Simulation summary

| Crystal | Case | Theory | Remark | O 1s XPS binding energy shift (initial-state approximation) referenced to the mean of all O sites in the defect-free film [eV] | Initial-state O 1s core-level shift (CLS) from the same atom's binding energy in the pristine structure [eV] |
|---|---|---|---|---|---|
| amorphous In-Ga oxide (In:Ga = 1:1) | O atom (bonded to 3 In; 3.08 Å from the defect) at an O vacancy holding two H (charge 0; as two H on metals; the missing O was bonded to 2 In and 1 Ga; nearest metals Ga at 1.7 Å, In at 2.2 Å, In at 2.2 Å, In at 3.6 Å and Ga at 3.7 Å) | r2SCAN meta-GGA | not checked against measurements; a learned potential made the glass; with the core hole its sign may differ | -0.26 | 0.04 |
| a-In–Ga–Zn–O with cation ratio In:Ga:Zn = 1:4:1 | O atom (bonded to 1 In and 2 Ga; to 2 In and 2 Ga without the defect; 3.57 Å from the defect) at an O vacancy holding one H (charge -1; as H on metal; the missing O was bonded to 1 In and 2 Ga; nearest metals In at 1.8 Å, Ga at 1.8 Å, Ga at 2.4 Å, Ga at 3.2 Å and Ga at 3.3 Å) | r2SCAN meta-GGA | not checked against measurements; a learned potential made the glass; metals trap two of the electrons, and in HSE06 such forms are almost never as stable as charge +1; without the cell's charged background, about 0.2 eV higher per unit of positive charge; with the core hole its sign may differ | 0.05 | -0.11 |